First-principles data

Compound; Space group; Theory; Volume [Å³/atom]
AuCs₂PBr₆; P4/mmm; PET-OMAD-S (machine-learned potential); 30.5